## CeP5 in P2_1/m, #11
HSE06 results
calculated electronic band gap: 0.00 eV

## TeSeO4 in Ima2, -4.5% biaxial strain in the (100) plane, other dimensions held
mTASK results
calculated electronic band gap: 3.83 eV

## Ti4GaS8 in F-43m
BLYP results
calculated electronic band gap: 0.00 eV

## MgCd2Zn3Te6 in Cm, #8
TM results
calculated electronic band gap: 1.20 eV

## TaPd3Rh5 in Imm2, #44
HSEsol results
calculated electronic band gap: 0.00 eV

## TaNi2Zn3 in P4/mmm, #123
HISS results
calculated electronic band gap: 0.00 eV

## LaFeSi2 in Cmcm, #63
HISS results
calculated electronic band gap: 0.00 eV

## TaVCo2 in P2_1/m, #11
r2SCAN results
calculated electronic band gap: 0.00 eV

## TlAgMnSnCl6 in R3, #146, constrained to the TlAgMnSnBr6 lattice
LDA results
calculated electronic band gap: 1.75 eV

## Mg2VO3 in Immm, #71
TPSS results
calculated electronic band gap: 1.22 eV

## CaIrSiSn in Cmc21, at 2 GPa
HSE06 results
calculated electronic band gap: 0.00 eV

## Li4In2Al2Se3S5 in P1, +1% biaxial strain in the (100) plane
HSE06 results
calculated electronic band gap: 3.57 eV

## PbCd2Se2Te in P3m1, #156
HSE06 results
calculated electronic band gap: 0.33 eV

## LaAlWO6 in P312, #149
HSE06 results
calculated electronic band gap: 4.61 eV

## K2Li2HfS4 in C2/m, +3.38% shear strain between [010] and [001]
DD-RSH-CAM results
calculated electronic band gap: 3.22 eV

## FePt2 in I41/amd, spins ferromagnetic
HSE12s results
calculated electronic band gap: 0.00 eV